DFT results

Crystal  Symmetry  Case  Functional  Work function Φ [eV]
GaNi2Ti2(310) surface  P4_2/mnm, tetragonal  NSP calculation  r2SCAN meta-GGA  4.3